formula  case  functional  remark  direct multiphonon capture cross-section at 300 K (electron capture at charge 0) [cm²]
monoclinic HfO2  C-for-O substitution, oxygen site having 4 hafnium neighbours, mean distance 2.20 Å, excess of spin-up over spin-down worth 0 μB at charge 0 and 1 μB at charge -1  HISS + one-dimensional multiphonon theory with HSE06 coupling  one charge is never the lowest (negative U); a lower electronic state was found; the carrier changes its orbital on the way; one vibration describes it poorly; from an extrapolated curve; near or past the s-wave limit, so it only shows fast capture; such values missed their lab check badly, and real capture can be far faster  1.1e-14